We ran ωB97M-V/SMD//B3LYP-D4 on the third transition state in the aqueous cleavage of the In-O bond of In(OH)2(H2O)-OSn(OH)3 (a cluster model of an oxide of In, Ga, Zn or Sn, such as IGZO or ITO) by oxalic acid (3 further explicit waters, etchant at 1 mol/L, a path on which the metal first binds the new group; at this point: In-O breaks) and found that its WBI(In–O_leaving) is 0.10, its central In atomic charge (IAO) is 1.59 e and its IAO charge on the leaving O is -0.89 e.
When the gas-phase reaction BCl2(NHtBu) → BCl2 + NHtBu is calculated with CCSD(T)//PBE0-D3(BJ) (remark: not checked against measurements), the ΔH$_{diss}$(298 K) of the bond is 539.5 kJ mol⁻¹.
When the gas-phase reaction TiCp(OtBu)3 → TiCp(OH)(OtBu)2 + Me2C=CH2 is calculated with PBE0-D3(BJ) (remark: not checked against measurements), the molar enthalpy of reaction, Δ_rH_m, at 298 K is 80.4 kJ mol⁻¹ and the reaction entropy at 298 K and 1 bar is 194 J/(mol K).
We ran DFT (r2SCAN) on a Hf atom (bonded to 7 O at 2.01 to 2.24 Å; 3.2 Å into the monoclinic HfO2(010) from the electrode's outer plane) in a stack of Mo(110)/m-HfO$_{2}$(010)/Mo(110) MIM structure with 5.6 added oxygen atoms per nm² (remark: one small model of the interface) and found that its ground-state net Bader charge on the hafnium atom is 2.70 e and its occupancy gain of the atom carrying the core hole (states within about ±1 eV of E$_{F}$) is 0.30.